Calculations on a C atom (in C2H6N; bonded to 3 H and N; one of 2 alike) of reacted Sn(NMe2)4 (split into C6H18N3Sn (on Ge and Si) and C2H6N (on Si)) on clean Si<sub>0.5</sub>Ge<sub>0.5</sub>(100)-p(2×2) with buckled dimers (adsorbed at an areal density of 0.82/nm²) with r²SCAN+rVV10 (remark: one random arrangement of the alloy; other products may be lower) yield a min. C-H bond distance of 1.09 Å, a longest C–H bond length of 1.10 Å, a r(C-N) of 1.46 Å and a height relative to the topmost heavy atom of the surface before adsorption of 1.6 Å. Calculations on a C atom (in C3H9Si; bonded to 3 H and Si; one of 3 alike) of reacted SiMe3Cl (split into C3H9Si (on O) and Cl (on La)) on clean h-La<sub>2</sub>O<sub>3</sub>(0001) surface (adsorbed at an areal density of 0.83/nm²) with r²SCAN+rVV10 (remark: other products may be lower) yield a min. C-H bond distance of 1.09 Å, a longest C–H bond length of 1.10 Å, a r(C-Si) of 1.87 Å and a height relative to the topmost heavy atom of the surface before adsorption of 2.7 Å. With r²SCAN+rVV10, we obtain for a C atom (in C8H25N4Sn; bonded to 3 H and N; C-N 1.47 Å; one of 2 alike) of reacted Sn(NMe2)4 (turned into C8H25N4Sn (with H from the slab, on Hf and O)) on hydroxyl-terminated monoclinic HfO<sub>2</sub> (-111) (terminal OH: 2.3 nm⁻², bridging OH: 2.3 nm⁻², H<sub>2</sub>O: 2.3 nm⁻²) (adsorbed at an areal density of 0.76/nm²) (remark: other products may be lower) a min. C-H bond distance of 1.09 Å, a longest C–H bond length of 1.10 Å and a height relative to the topmost heavy atom of the surface before adsorption of 1.5 Å. With r²SCAN+rVV10, we obtain for a C atom (in C6H18N3Zr; bonded to 3 H and N; one of 6 alike) of the adsorbed product of the step N-H* + Zr(NMe2)4 → N-Zr(NMe2)3* + HNMe2 on NH<sub>2</sub>-terminated α-cristobalite SiO<sub>2</sub>(101) (4.9 NH<sub>2</sub>/nm²) (adsorbed at an areal density of 0.61/nm²) (remark: one of several forms of this termination; the surface is metastable, as it has a lower form; the product may have lower forms) a min. C-H bond distance of 1.09 Å, a longest C–H bond length of 1.10 Å, a r(C-N) of 1.44 Å and a height relative to the topmost heavy atom of the surface before adsorption of 1.5 Å. Calculations on a C atom (bonded to 3 H and O; one of 3 alike) of intact adsorbed Si(nPr)(OMe)3 on bare TiN(100) (coverage 0.56 per nm²) with r²SCAN+rVV10 yield a min. C-H bond distance of 1.09 Å, a longest C–H bond length of 1.10 Å, a r(C-O) of 1.41 Å and a height relative to the topmost heavy atom of the surface before adsorption of 3.0 Å. With r²SCAN+rVV10, we obtain for a C atom (bonded to 2 H, C and Zn; C-C 1.53 Å, C-Zn 1.97 Å) of intact adsorbed ZnEt2 on 0.25 ML O(hcp)/Ru(0001)-(2×2) (adsorbed at an areal density of 0.57/nm²) (remark: at best metastable, as a reacted form is lower) a min. C-H bond distance of 1.09 Å, a longest C–H bond length of 1.14 Å and a height relative to the topmost heavy atom of the surface before adsorption of 1.5 Å. Calculations on a C atom (in C3H5O2; bonded to 2 H and 2 C) of reacted EtCOOH (split into C3H5O2 (on Zr) and H (on O)) on bare monoclinic-phase ZrO<sub>2</sub> (-111) substrate (adsorbed at an areal density of 0.75/nm²) with r²SCAN+rVV10 (remark: other products may be lower) yield a min. C-H bond distance of 1.09 Å, a longest C–H bond length of 1.10 Å, a smallest bonded C–C distance of 1.50 Å, a longest C-C bond distance of 1.52 Å and a height relative to the topmost heavy atom of the surface before adsorption of 2.6 Å. Calculations on a C atom (in C2H5Zn; bonded to 2 H, C and Zn) of the adsorbed product of the step O-H* + ZnEt2 → O-ZnEt* + C2H6 on Ge(100)-(2×1) with one OH and one H coadsorbed on each dimer in a non-alternating arrangement along the row (adsorbed at an areal density of 0.78/nm²) with r²SCAN+rVV10 (remark: the product may have lower forms) yield a min. C-H bond distance of 1.09 Å, a longest C–H bond length of 1.10 Å, a d_C-C of 1.53 Å, a r(C-Zn) of 1.93 Å and a height relative to the topmost heavy atom of the surface before adsorption of 1.8 Å.